r²SCAN+rVV10 gives a free-standing (111) film of 5 cation layers cut from polar orthorhombic (Pca21) HfO2 (polar axis c, with 1 × (O replaced by N on the positive face and H⁺ added on the negative face) per 45 Å² cell) (remark: not checked against measurements) a bulk-normalized polar displacement at the slab center (component along the bulk polarization) of 101 %, a magnitude of the lateral cation–anion polar displacement at the film's mid-thickness of 0.227 Å and a surface-normal component of the polar displacement at mid-thickness (cations vs. anions, toward the positive face) of 0.181 Å.
r²SCAN+rVV10 gives a free-standing ZrO2 slab (parent phase: polar orthorhombic Pca21, orientation: (111), cation layers: 5) (c as polar axis, positive polar surface decorated with F⁻ and negative one with H⁺, areal density 1 per 46 Å² each) (remark: not checked against measurements) a bulk-normalized polar displacement at the slab center (component along the bulk polarization) of 102 %, a magnitude of the lateral cation–anion polar displacement at the film's mid-thickness of 0.234 Å and a surface-normal component of the polar displacement at mid-thickness (cations vs. anions, toward the positive face) of 0.181 Å.
r²SCAN+rVV10 predicts that a free-standing Hf0.5Zr0.5O2 slab (parent phase: polar orthorhombic Pca21, orientation: (100), cation layers: 6) (clean slab, biaxial strain of -3%, polar axis along c, alternating Hf/Zr layers) (remark: not checked against measurements) has a bulk-normalized polar displacement at the slab center (component along the bulk polarization) of 87 %, a magnitude of the lateral cation–anion polar displacement at the film's mid-thickness of 0.296 Å and a surface-normal component of the polar displacement at mid-thickness (cations vs. anions, toward the positive face) of 0.005 Å.